Calculated properties

| crystal | space group | system | method | remark | result |
|---|---|---|---|---|---|
| rutile SnO2 | P4_2/mnm | cobalt at the tin position (Co_Sn), charge -1, spin 2, about D2h symmetry, nucleus: O with 3 Sn at 2.06 to 2.07 Å, 4.65 Å from the atom with the most spin, mean of 2 alike | r²SCAN on HSE06 geometries | - | electric quadrupole interaction constant eQV_zz/h of O-17 6.34 MHz; ∫(ρ↑ − ρ↓) dV over the atom's Voronoi cell 0.010 electrons |
| hydroxylated monoclinic ZrO2(-111), with 4.5 bridging OH per nm² | - | N atom (in C16H41HfN4; bonded to 2 C and Hf; N-C 1.46 to 1.47 Å, N-Hf 2.03 Å) of reacted Hf(NEt2)4 (turned into C16H41HfN4 (with H from the slab, on O)), coverage 0.56 per nm² | r²SCAN on r²SCAN+rVV10 geometries | other products may be lower | ground-state Bader charge of N -1.28 e; final-state Bader charge of N, including the core-hole charge -1.20 e; Bader electrons gained by the adsorbate upon core-hole creation (overestimates the charge transfer) 0.08 |